With EAM (force field), we obtain for triclinic Ni12AlAgCu2 (P-1, triclinic) a compression modulus of 133 GPa.
With PET-OMAD-S (machine-learned potential), we obtain for monoclinic Mg5Se2S2Te (Cm, monoclinic) a compression modulus of 64 GPa.
Calculations on monoclinic SnGe2SiSe4S4 (P2, monoclinic) with PET-OMat-S (machine-learned potential) yield a compression modulus of 15 GPa.
With SevenNet-l3i5 (machine-learned potential), we obtain for hexagonal AuCoS2 (P6_3/mmc, hexagonal) a compression modulus of 91 GPa.
Calculations on Mg6GeO8 (Fm-3m) with rigid-ion Morse (force field) yield a compression modulus of 147 GPa.
With PET-OMat-S (machine-learned potential), we obtain for orthorhombic Hf8TeSeS2 (Imm2, orthorhombic) a compression modulus of 119 GPa.
Calculations on orthorhombic Ta2CoSi2 (Immm, orthorhombic) with DFT (PBEsol) (remark: doubtful: it relaxed to a cell whose proportions differ from the given one's by over 8%) yield a compression modulus of 238 GPa.
Calculations on CsIF (I4/mmm) with DFT (PBEsol) yield a compression modulus of 18 GPa.
Calculations on monoclinic La3Y5O12 (Pm, monoclinic) with MACE-MPA-0 (machine-learned potential) yield a compression modulus of 119 GPa.
With DFT (PBEsol), we obtain for tetragonal PbSn4STe4 (I4/mmm, tetragonal) a compression modulus of 48 GPa.
With PET-MAD-S 1.6 (machine-learned potential), we obtain for orthorhombic Mo4AlSi3Ge4 (Imm2, orthorhombic) a compression modulus of 173 GPa.
With SevenNet-l3i5 (machine-learned potential), we obtain for monoclinic RbLi2AcSb2 (C2/m, monoclinic) a compression modulus of 19 GPa.
With SevenNet-0+D3(BJ) (machine-learned potential), we obtain for triclinic Y4SeS7 (P1, triclinic) a compression modulus of 69 GPa.
With DFT (PBEsol), we obtain for tetragonal Sc5Cu4Al (P4/mmm, tetragonal) a compression modulus of 94 GPa.
When AgGaSe2 (I-42d) is measured, the bulk modulus is 65 GPa (chalcopyrite). Calculations on chalcopyrite AgGaSe2 with MACE-MPA-0 (machine-learned potential) yield a compression modulus of 46 GPa.
With SevenNet-l3i5 (machine-learned potential), we obtain for rhombohedral Y3C2 (R-3m, rhombohedral) a compression modulus of 63 GPa.
Measurements on KBr (Fm-3m) find a bulk modulus of 14.64 GPa (295 K, isothermal). Calculations on KBr (R3m) with DFT (PBEsol) yield a compression modulus of 15 GPa.
With PET-OMat-S (machine-learned potential), we obtain for tetragonal Sc3VRu4 (P4/mmm, tetragonal) a compression modulus of 157 GPa.
With PET-OMAD-S (machine-learned potential), we obtain for monoclinic Ti2Pt6CuAg3 (Cm, monoclinic) a compression modulus of 193 GPa.
Calculations on orthorhombic Rb2Na4AsP (Pmm2, orthorhombic) with DFT (PBEsol) yield a compression modulus of 16 GPa.
Calculations on Y7Pd2Se2 (Imm2) with MACE-MPA-0 (machine-learned potential) yield a compression modulus of 64 GPa.
Calculations on orthorhombic CsKPb2Br6 (Amm2, orthorhombic) with PET-MAD-S 1.6 (machine-learned potential) yield a compression modulus of 19 GPa.
With PET-MAD-S 1.6 (machine-learned potential), we obtain for tetragonal AgHg2InS4 (I-42m, tetragonal) a compression modulus of 54 GPa.
Calculations on tetragonal Sc5PdGa4 (P4/mmm, tetragonal) with PET-OMAD-S (machine-learned potential) yield a compression modulus of 87 GPa.